MACE-MPA-0 (machine-learned potential) run on hexagonal CdGaSc [P-6m2, no. 187] finished: compression modulus = 71 GPa
WC run on Sc2Pt6B [Fm-3m] finished: density of states within about 0.2 eV of the Fermi energy = 0.704 states/eV per atom
DFT-PBEsol run on Ba4AsTe3 [Pm-3m] finished: compression modulus = 33 GPa
HSE06+D3(BJ) run on triclinic Cl2FI [P-1, no. 2] finished: min. optical phonon freq. at Γ (imag. as negative) = 40.74 cm^-1